r2SCAN molecular dynamics run on unpassivated a-Al2O3, one impact of a neutral 15 eV Ar atom, incident along the normal, aimed at a point 0.1 Å from the highest Al atom, on a line that passes 0.10 Å from Al 0.5 Å below the top and 1.69 Å from O at the top, slab at 0 K, depths below the host's highest atom, negative above it (remark: the total energy wasn't well conserved; one trajectory, not a mean; a learned potential made the glass) finished: kinetic energy of the slab (at 69.5 fs) = 7.24 eV, kinetic energy of the slab (at 95.3 fs) = 6.01 eV, kinetic energy of the slab (at 121.6 fs) = 6.26 eV, kinetic energy of the slab (at 162.4 fs) = 5.22 eV
r2SCAN+rVV10 run on sphalerite-type AlN with 6.25% Mg occupancy of the cation sites and a compensating vacancy fraction of 2.08% on the N sites, stress-free, one quasi-random Al45Mg3N47 cell finished: volume per cation site = 21.19 Å³
LDA run on (Mg, Zr)-codoped w-AlN with Mg on 16.7% and Zr on 16.7% of cation sites, (0001) film at -3% biaxial strain, one quasi-random Al32Mg8Zr8N48 cell, uniform polarization reversal through the layered hexagonal structure (remark: the same calculation in r2SCAN+rVV10 missed its lab check; real films switch at far lower fields) finished: intrinsic coercive field from the path's steepest slope (forward) = 35.7 MV/cm, intrinsic coercive field from the path's steepest slope (backward) = 34.9 MV/cm
PBEsol ΔSCF on r2SCAN+rVV10 geometries run on hydroxylated anatase TiO2(001), with 4.7 terminal OH per nm², N atom (in C8H24N4Ta; bonded to 2 C and Ta; one of 4 alike) of the adsorbed product of the step O-H* + Ta(NMe2)5 → O-Ta(NMe2)4* + HNMe2, coverage 0.78 per nm² (remark: its lab check passed, but had no case like this; the real surface's full reconstruction is left out; the product may have lower forms) finished: core-level N 1s binding energy (from the vacuum level of the adsorbate-free surface, calibrated to one measured line) = 403.82 eV
binary-encounter-Bethe (BEB) theory on Hartree-Fock orbitals with an ωB97M-V threshold run on gaseous Zr(OMe)4(PH3), name: tetramethoxo(phosphine)zirconium (remark: not checked against measurements) finished: peak total electron-impact ionization cross section = 25.6 Å², electron energy at the peak of the ionization cross section = 82 eV
ωB97X-D3(BJ) run on transition state of the gas-phase ligand exchange TiH(CH3)Cp2 + SiH4 → TiH2Cp2 + SiH3CH3, singlet path finished: Ti-C distance (breaking bond) = 2.46 Å, Ti-C Mayer bond order (breaking bond) = 0.49, Si-H distance (breaking bond) = 1.70 Å, Si-H Mayer bond order (breaking bond) = 0.34, Ti-H distance (forming bond) = 1.69 Å, Ti-H Mayer bond order (forming bond) = 0.47
PBEsol ΔSCF on r2SCAN+rVV10 geometries run on pristine monoclinic HfO2(-111), N atom (bonded to 2 C and Zr, and to Hf of the surface; one of 2 alike) of intact adsorbed Zr(NMe2)4, coverage 0.76 per nm² (remark: its lab check passed, but had no case like this) finished: core-level N 1s binding energy (from the vacuum level of the adsorbate-free surface, calibrated to one measured line) = 402.99 eV
r2SCAN with semicore states run on amorphous indium gallium oxide with an atomic In:Ga ratio of 1:5, O atom (bonded to 3 Ga at 1.83 to 1.91 Å), defect-free, quenched sample 4 (remark: such values missed their lab check; a learned potential made the glass) finished: quadrupole coupling C_Q of ¹⁷O = 5.09 MHz
rev-vdW-DF2 run on the reaction Al(CH3)2* → Al(CH3)* + CH3* on Co(0001) (remark: this method puts whole depositions too far uphill) finished: reaction energy (each species adsorbed separately) = -0.54 eV
HSE06 on r2SCAN+rVV10 geometries run on polar orthorhombic Hf0.5Zr0.5O2 (space group 29) with cation-site Gd at 12.5% and compensating O vacancies on 3.12% of the O sublattice, (111) film at +2% biaxial strain, one quasi-random Hf14Zr14Gd4O62 cell, uniform polarization reversal with oxygen crossing the cation planes, through Pbcm (remark: the polar phase is strongly distorted; 4f levels left out) finished: calculated band gap (at the transition state) = 4.84 eV
r2SCAN ΔSCF on HSE06 geometries run on model 3 of the SiO2/Si(001) interface, O atom (bonded to 2 Si at 1.60 Å with an angle of 156°; 2.9 Å from the defect's centre; 4.6 Å into the amorphous SiO2 from the other interface) at an O dangling bond (backed by one Si) with F in place of the O (charge 0; 5.4 Å into the amorphous SiO2 from the interface) in a stack (remark: atoms' shifts narrowly missed their lab check; one small model of the interface) finished: core-level O 1s binding-energy shift (relative to the same atom without the defect) = -0.37 eV
harmonic transition-state theory on r2SCAN+rVV10//rev-vdW-DF2 run on the reaction SiHCl3* → SiCl3* + H* on Si-terminated Mo3Si(110) precovered with 3.7 PF3 per nm², 1.35 nm² cell (remark: the same calculation in rev-vdW-DF2 missed its lab check on clean surfaces' barriers; may be too fast, as any rise to the separated fragments isn't counted) finished: log10 of the forward rate constant in s⁻¹ (200 °C) = 7.2, log10 of the forward rate constant in s⁻¹ (300 °C) = 8.0, log10 of the forward rate constant in s⁻¹ (400 °C) = 8.6